Calculated properties

Within HSE06 ΔSCF on r²SCAN+rVV10 geometries, a C atom (in C4HF6; bonded to 2 F and C, and to O of the surface) of reacted hexafluorobutadiene (turned into C4HF6 (with H from the slab, on Hf and O)) on hydroxylated monoclinic HfO2(001), with 7.6 bridging OH per nm² (coverage 0.95 per nm²) (remark: not checked against measurements; other products may be lower) is found to have a chemical shift ΔEb of the carbon 1s binding energy relative to carbon bonded to 2 fluorine atoms and to carbon in C4F6 vapour of 0.69 eV.
Within rev-vdW-DF2//r²SCAN+rVV10, the etch step (*O)2SiF2 + HF(g) + NH3(g) → (*O)SiF3 + *OH + NH3(g) (HF breaking the Si-O back bond, with NH3 as the proton's relay) on OH-terminated α-quartz SiO2(0001) (9.7 geminal silanols/nm²) (surface unit cell of 1.44 nm²) (remark: r2SCAN+rVV10 missed its lab check on barriers; a barrierless path may exist; a higher saddle may lie on the way; the saddle covers only a later part of the step; the saddle covers only part of the step) is found to have an ETS − E_products(ads) of 0.14 eV.
A C atom (bonded to 3 H and C; one of 3 alike) of intact adsorbed AlEt3 on bare cubic TaN(100), distorted (coverage 0.65 per nm²) was studied in RPBE ΔSCF on r²SCAN+rVV10 geometries (remark: its lab check passed, but had no case like this; the thin slab distorts; the surface is metastable, as it has a lower form; the slab is probably too thin, so it may be 0.4 eV off), where its C 1s core-level binding energy relative to EF (calibrated against one experimental peak) equals 285.55 eV.
splitting of CH3C(C)O* into CH3CC* and O* on Si-terminated RhSi(011) in the MnP structure type, indexed with b < a < c, precovered by 15.2 Si per square nanometre (1.58 nm² surface supercell) was studied in r²SCAN+rVV10//rev-vdW-DF2 (remark: the same calculation in rev-vdW-DF2 missed its lab check on clean surfaces' barriers; the surface itself rearranges; the barrier may be too high, as the path starts above the reactants' lowest state), where its ETS − EIS, with the adsorbed reactant as initial state equals 1.14 eV.
Within HSE, oxygen interstitial near the interface between monoclinic HfO2(001) and amorphous SiO2 (5.5 Å deep in the amorphous SiO2 measured from interface #1, number of bonds: 1 to O for charge +2 e, 2 to Si for charge -2 e) (remark: one site in one model; a metastable level; the defect moves or rebonds away from this site; its depth differs with its charge; this method missed its lab check) is found to have a CTL (+1/0) relative to the m-HfO2 VBM of 1.68 eV, an E_CBM(monoclinic HfO2) − ε(+1/0) of 4.00 eV, a Fermi level above the amorphous SiO2 VBM at which charge states +1 and 0 have equal formation energy of 2.23 eV and a (+1/0) charge transition level below the CBM of amorphous SiO2 of 5.25 eV.
Sr-doped monoclinic Hf0.5Zr0.5O2 (P21/c) with Sr on 3.12% of cation sites and charge-compensating vacancies on 1.56% of O sites (coherent with the (001) plane of the polar phase at -3% biaxial strain, in its own most stable orientation, one SQS supercell (Zr16Hf15SrO63)) was studied in HSE06 on r²SCAN+rVV10 geometries (remark: not checked against measurements), where its ΔE_HOMO relative to the polar Pca2_1 film, aligned at the anions equals -0.08 eV and its CBM position referenced to the CBM of the polar Pca21 film, using anion alignment equals -0.05 eV.
Within r²SCAN+rVV10, the band of the bend of CH bonded to two C (the 5th highest in wavenumber of 9 such; 2 modes per cell) at the reacting site after the step O-H* + SiPh(OMe)3 → O-SiPh(OMe)2* + MeOH on hydroxylated α-Al2O3(0001) slab bearing 15.3 bridging OH per square nanometer of surface (1.4 nm² supercell) (remark: such values missed their lab check in r2SCAN+rVV10; the product may have lower forms) is found to have a lowest harmonic normal-mode frequency within the band of 990 cm^-1 and a harmonic frequency ω of the band's highest-frequency mode of 1005 cm^-1.
N on Si's site with added H near the interface of nitrided SiO2 on Si(001) (2.6 Å deep in Si, measured from interface 1) was studied in HSE (remark: one site in one model; the passivant doesn't stay bonded at the defect), where its total spin magnetization in charge state +1 equals 1 μ_B and its largest atomic Hirshfeld spin population, on Si, charge state +1 equals 0.49 μ_B.
Within PW6B95-D3(BJ)//ωB97X-D3(BJ), the gas-phase ligand-exchange reaction InF3 + SiH(CH3)3 → InHF2 + SiF(CH3)3 (remark: not checked against measurements) is found to have a ΔH_rxn at 298 K of -139.4 kJ mol⁻¹.
The band of the bend of SiH bonded to four Mo (the higher in wavenumber of 2 such; one mode per cell) at the reacting site after the step SiH2Cl* → SiH2* + Cl* (earlier: SiH2Cl2 dissociates at its bond to Cl) on uncovered (110) face of molybdenum (1.1 nm² supercell) was studied in GGA-PBEsol (remark: such values missed their lab check in r2SCAN+rVV10; the product may have lower forms), where its wave number (harmonic) equals 570 cm^-1.
Within PBEsol on rescaled r²SCAN geometries, an isolated 0.85 nm thick (110) slab of AuAl2 [Fm-3m, #225] (at 300 K, for charge transport in the [1-10] direction in a slab of 4 atomic planes) (remark: not checked against measurements) is found to have a conductance per unit width in the ballistic limit (Fermi energy shifted by -0.2 eV) of 9.36 G₀/nm, a conductance per unit width in the ballistic limit (Fermi energy shifted by -0.1 eV) of 8.24 G₀/nm, a conductance per unit width in the ballistic limit (Fermi energy shifted by +0.1 eV) of 7.97 G₀/nm and a conductance per unit width in the ballistic limit (Fermi energy shifted by +0.2 eV) of 7.60 G₀/nm.
Within r²SCAN, La on Zr's site next to a vacancy of O in monoclinic ZrO2 [P21/c] (in its lowest form at each charge) (remark: not checked against measurements) is found to have a defect relaxation volume for q = 0 of 7.6 Å³.
Within HSE06-D3(BJ), the band of the antisymmetric Al-N stretch of NH bonded to three Al (one mode per cell) at the reacting site after the step N-H* + HfCl4 → N-HfCl3* + HCl on AlN(10-10) slab with a single H adsorbed on every top-layer N and a single NH2 on every top-layer Al (0.9 nm² supercell) (remark: the product may have lower forms) is found to have a mean bond length ⟨r⟩ of the stretching bonds of 1.878 angstrom.
the gas-phase ligand-exchange reaction PtF6 + SiCl4 → PtClF5 + SiCl3F was studied in r²SCAN-D4//ωB97X-D3(BJ) (remark: not checked against measurements; DFT didn't confirm the whole path; strong spin-orbit coupling is left out), where its ΔHTS (T = 298 K, triplet, step 2/2, rel. to separated reactants) equals 6.8 kJ mol⁻¹.
the reaction Ni(cyclo[CCHCHCHCH])(Cp)* → Ni(Cp)* + cyclo[CCHCHCHCH]* on Ni/Si-terminated NiSi(010) (axes b < a < c) was studied in harmonic transition-state theory on r²SCAN+rVV10//rev-vdW-DF2 (remark: the same calculation in rev-vdW-DF2 missed its lab check on barriers; the surface itself rearranges; the barrier may be far too high, as the path may not begin at the reactant's lowest pose), where its log10 of the reverse reaction rate per site in s⁻¹ at unit coverages and 300 °C equals 3.4.
Within r²SCAN+rVV10//rev-vdW-DF2, the reaction ZrCp2Cl2* + AlCl2* → ZrCp2Cl* + AlCl3* on Al-terminated D023-ZrAl3(110) (remark: the same calculation in rev-vdW-DF2 missed its lab check; a lower minimum lies just before the saddle; the top lies below the separated reactants or products) is found to have an energy barrier measured from the isolated adsorbed reactants of -0.23 eV.
An O atom (bonded to 2 Ga and 2 Zn at 1.83 to 2.14 Å) in a-InGaZnO (In:Ga:Zn = 3:2:1) (pristine, quenched model 8) was studied in r²SCAN with semicore states (remark: such values missed their lab check; a learned potential made the glass), where its ¹⁷O QCC (C_Q) equals 3.64 MHz.
Within r²SCAN ΔSCF on HSE06 geometries, a Zr atom (bonded to 5 O at 2.09 to 2.22 Å and 1 Al at 3.03 Å; 2.0 Å from the defect's centre; 0.9 Å into the amorphous ZrO2 from the interface) at an O vacancy (charge -1; spin moment 1 μB; 0.1 Å into the amorphous Al2O3 from the interface) in a stack of amorphous ZrO2 on amorphous Al2O3 (remark: atoms' shifts narrowly missed their lab check; one small model of the interface; the mean of any spin-split line) is found to have a zirconium 3d binding energy minus its average over the interior of the amorphous ZrO2 lacking the defect of -1.69 eV.
an O vacancy near the interface in Hf0.5Zr0.5O2/SiO2/Si(001) (0.1 Å into the amorphous SiO2 from interface 2, the first interface of SiO2 with Hf0.5Zr0.5O2, at a site bonded to 1 Hf + 1 Si + 1 Zr, Fermi level at the VBM of Si, against O2 molecules) was studied in r²SCAN (remark: one site in one model; not converged with the cell's size; not checked against measurements), where its defect formation energy E_f for q = +2 equals 4.95 eV.
An interstitial W atom (W_i) in ScAl7N8 [Cm, #8] (chemically ordered alloy) was studied in HSE, where its r_min(W–N), charge state q = -2 equals 2.10 angstrom.
The Mg-Mg pair (MgTi–MgTi) in rutile (TiO2) (charge -1, spin 1/2, about C1 symmetry, nucleus: Ti with 6 O at 1.73 to 2.14 Å, 3.98 Å from the atom with the most spin) was studied in r²SCAN on HSE06 geometries (remark: this charge is never the stable one; in a test radical the isotropic part was over 25% off the all-electron value), where its isotropic part of the ⁴⁷Ti hyperfine tensor equals -1.41 MHz and its dipolar hyperfine constant T for ⁴⁷Ti (A∥ = a_iso + 2T) equals -0.31 MHz.
The 60 Ga atoms in amorphous Ga-Zn-O with Ga:Zn = 5:1 (pristine, quenched model 3) was studied in r²SCAN (remark: not checked against measurements; a learned potential made the glass), where its initial-state Ga 1s XPS shift (std. dev. over atoms) equals 0.23 eV, its minimum initial-state Ga 1s binding energy shift relative to the mean equals -0.42 eV and its largest positive deviation of the initial-state Ga 1s core-electron binding energy (CEBE) from its mean over the atoms equals 0.62 eV.
the reaction Pt(MeCp)(CH3)3* → Pt(MeCp)(CH3)2* + CH3* on Pt(111) was studied in harmonic transition-state theory on rev-vdW-DF2 (remark: this method missed its lab check on barriers; an adsorbate's ring lies on the surface, and has nearly left its metal; only an estimate, as no saddle converged), where its log10 of the reverse reaction rate per site in s⁻¹ at unit coverages and 300 °C equals -11.0.
Al migration by the vacancy mechanism in HfB2 [P6/mmm] (on Hf's site, paired with a vacancy of Hf) was studied in PBEsol on r²SCAN geometries (remark: the same calculation in r2SCAN missed its lab check; may not be converged with the cell's size; an upper bound; a lower path may be missing), where its activation energy for diffusion with a frozen-in vacancy concentration equals 5.59 eV.